Formula & Space group & Case & Method & Remark & net spin magnetic moment per cell [Bohr magnetons] & Maximum spin magnetic moment on a single atom [Bohr magnetons] \\
\hline
ScGa$_{3}$Al$_{2}$N$_{6}$ & P$\bar{4}$m2 & point defect V$_{N}$[0] (site 2 of 3), 48 atoms per supercell & DFT (PBEsol) & doubtful: the moment doesn't fit the electron count, so bands are partly filled on this k-mesh & 0.556 & 0.043 \\